Calculated properties

clean TiN(100) slab, surface Ti atom (bonded to 5 N, and to N of the adsorbate; level with the adsorbate-free surface's top heavy atom; one of 3 alike) beside the adsorbed product of the step ZrCp(NMe2)3 → Zr(C5H5)(NMe2)2* + NMe2*, adsorbate coverage of 0.86 per nm² | RPBE ΔSCF on r2SCAN+rVV10 geometries (remark: its lab check passed, but had no case like this; the program warned about the relaxation's electronic state; its calibration, in a metal, may not carry over; the product may have lower forms) | Ti 2p3/2 core-level binding energy (CLBE, Fermi-level reference, aligned to one measured peak) 454.83 eV
monoclinic ZrO2(010) sandwiched between TiN(001) electrodes with an excess of 5.5 O atoms/nm², Ti atom (bonded to 1 O at 1.98 Å and 5 N at 2.03 to 2.18 Å; 2.9 Å from the defect's centre; in the electrode's outer plane) at N on O's site (0.7 Å outside the electrode's outer plane) in a stack | r2SCAN ΔSCF (remark: atoms' shifts narrowly missed their lab check; one small model of the interface; includes a wider rearrangement of the stack; atoms move off their sites) | Ti 2p3/2 XPS peak position in binding energy (EF = 0, calibrated to one measured peak) 455.86 eV | Ti 2p BE shift vs. the mean BE inside the defect-free electrode 0.81 eV
bare C54-TiSi2(001), surface Ti atom (bonded to 8 Si, and to Cl of the adsorbate; 0.1 Å above the adsorbate-free surface's top heavy atom; one of 2 alike) beside reacted PCl3 (split into P (on Si and Ti) and 3 × Cl (on Ti)), coverage 0.64 per nm² | RPBE ΔSCF on r2SCAN+rVV10 geometries (remark: its lab check passed, but had no case like this; the thin slab distorts; the surface is metastable, as it has a lower form; its calibration, in a metal, may not carry over; other products may be lower) | Ti 2p3/2 core-level binding energy (CLBE, Fermi-level reference, aligned to one measured peak) 454.20 eV
hydroxylated anatase TiO2(001), with 4.7 terminal OH per nm², surface Ti atom (bonded to 5 O, and to I of the adsorbate; 1.5 Å below the adsorbate-free surface's top heavy atom) beside reacted SiH2I2 (split into H2ISi (on O) and I (on Ti)), coverage 0.78 per nm² | HSE06 ΔSCF on r2SCAN+rVV10 geometries (remark: its lab check passed, but had no case like this; the real surface's full reconstruction is left out; its calibration, in a metal, may not carry over; other products may be lower; less sure for a transition metal in a compound) | Ti 2p3/2 core-level binding energy (CLBE, from the surface's pre-adsorption vacuum level, aligned to one measured peak) 463.30 eV
Si-terminated bare CoSi2(111) surface (outermost trilayer Si-Co-Si), Ti atom (in I3Ti; bonded to 3 I, and to 4 Si and 3 Co of the surface) of reacted TiI4 (split into I3Ti (on Co and Si) and I (on Co and Si)), adsorbate coverage of 0.91 per nm² | r2SCAN ΔSCF on r2SCAN+rVV10 geometries (remark: its lab check passed, but had no case like this; its calibration, in a metal, may not carry over; other products may be lower; less sure for a transition metal in a compound) | Ti 2p3/2 core-level binding energy (CLBE, Fermi-level reference, aligned to one measured peak) 454.30 eV